Q: What does r2SCAN meta-GGA give for a Ga atom (bonded to 4 O; 2.83 Å from the defect) at interstitial H (charge -1; as a hydroxyl; nearest metals In at 2.7 Å, In at 2.8 Å, In at 2.8 Å, Ga at 2.8 Å and Ga at 2.9 Å) in a-InGaZnO4 at a low density of 4.75 g/cm³ (remark: such values missed their lab check; a learned potential made the glass; it may ionize in a larger cell; metals trap two of the electrons, and in HSE06 such forms are almost never as stable as charge +1; includes a lasting rearrangement of the glass; the sign means little, as η is near 1)?
A: The gallium-71 quadrupolar coupling C_Q is 16.9 MHz and the EFG tensor asymmetry is 0.97.